Simulation summary

With ωB97M-V//ωB97X-D3(BJ), we obtain for the gas-phase dissociative electron attachment e⁻ + C2H5 → CH3⁻ + CH2 (parent molecule: ethyl radical) (remark: not checked against measurements) a 0 K thermochemical threshold energy of 4.23 eV.

With r2SCAN-D4//ωB97X-D3(BJ), we obtain for the gas-phase dissociative electron attachment e⁻ + SiMe2 → SiMe + CH3⁻ (remark: not checked against measurements) a 0 K thermochemical threshold energy of 3.04 eV.

Calculations on the gas-phase ion-pair formation e⁻ + Cu(thd) → Cu⁺ + thd⁻ + e⁻ (thd: 2,2,6,6-tetramethyl-3,5-heptanedionato) with ωB97M-V//ωB97X-D3(BJ) (remark: not checked against measurements) yield a 0 K thermochemical threshold energy of 8.35 eV.

Calculations on dissociative electron attachment to gas-phase HSCH₂CH₂SH yielding HSCH₂CH₂S⁻ + H (parent molecule: 1,2-ethanedithiol) with B2GP-PLYP-D3(BJ)//ωB97X-D3(BJ) (remark: not checked against measurements) yield a 0 K thermochemical threshold energy of 1.33 eV.

With ωB97M-V//ωB97X-D3(BJ), we obtain for the gas-phase dissociative electron attachment e⁻ + NClBr → NCl + Br⁻ (remark: not checked against measurements) a 0 K thermochemical threshold energy of -1.87 eV.

With B2GP-PLYP-D3(BJ)//ωB97X-D3(BJ), we obtain for the gas-phase dissociative electron attachment e⁻ + PtOBr → PtO⁻ + Br (remark: not checked against measurements; a ground state's spin is unsure) a 0 K thermochemical threshold energy of 0.56 eV.

With PBE0-D3(BJ)//ωB97X-D3(BJ), we obtain for the gas-phase dissociative electron attachment e⁻ + V(O)Me2 → V(O)Me⁻ + CH3 (remark: not checked against measurements) a 0 K thermochemical threshold energy of 1.18 eV.

With CCSD(T)//ωB97X-D3(BJ), we obtain for the gas-phase dissociative ionization e⁻ + WOBr2 → WBr2⁺ + O + 2 e⁻ (remark: not checked against measurements; some of this molecule's thresholds have a large triples correction; a ground state's spin is unsure) a 0 K thermochemical threshold energy of 15.55 eV.

With ωB97M-V//ωB97X-D3(BJ), we obtain for dissociative electron capture by gaseous C₂HCl₃ to form atomic chlorine and CCl₂CH⁻ (a loose cluster of fragments) (parent molecule: trichloroethylene) (remark: not checked against measurements) a 0 K thermochemical threshold energy of 1.06 eV.

Calculations on the gas-phase dissociative electron attachment e⁻ + C2N2 → CN⁻ + CN (parent molecule: cyanogen) with B2GP-PLYP-D3(BJ)//ωB97X-D3(BJ) (remark: not checked against measurements) yield a 0 K thermochemical threshold energy of 2.27 eV.

With B2GP-PLYP-D3(BJ)//ωB97X-D3(BJ), we obtain for the gas-phase dissociative electron attachment e⁻ + GeMeI → GeMe⁻ + I (remark: not checked against measurements) a 0 K thermochemical threshold energy of 2.18 eV.

With ωB97M-V//ωB97X-D3(BJ), we obtain for the gas-phase dissociative ionization e⁻ + n-C3F7 → C2F5⁺ + CF2 + 2 e⁻ (parent molecule: heptafluoropropyl radical) (remark: not checked against measurements) a 0 K thermochemical threshold energy of 11.36 eV.

With CCSD(T)//ωB97X-D3(BJ), we obtain for the gas-phase dissociative ionization e⁻ + W(NH2)2 → W(NH2)⁺ + NH2 + 2 e⁻ (remark: not checked against measurements; a ground state's spin is unsure) a 0 K thermochemical threshold energy of 10.78 eV.

Calculations on the gas-phase dissociative ionization e⁻ + CoHF → CoF + H⁺ + 2 e⁻ with B2GP-PLYP-D3(BJ)//ωB97X-D3(BJ) (remark: not checked against measurements; a ground state's spin is unsure) yield a 0 K thermochemical threshold energy of 16.65 eV.

Calculations on the gas-phase dissociative ionization e⁻ + SiMe3(vinyl) → SiMe3⁺ + C2H3 + 2 e⁻ with ωB97M-V//ωB97X-D3(BJ) (remark: not checked against measurements) yield a 0 K thermochemical threshold energy of 10.41 eV.

With r2SCAN-D4//ωB97X-D3(BJ), we obtain for the gas-phase dissociative ionization e⁻ + Ni(vtms)(CO)2 → Ni(CO)2⁺ + SiMe3(vinyl) + 2 e⁻ (vtms: vinyltrimethylsilane) (remark: not checked against measurements; the double hybrid and the other functionals disagree) a 0 K thermochemical threshold energy of 10.07 eV.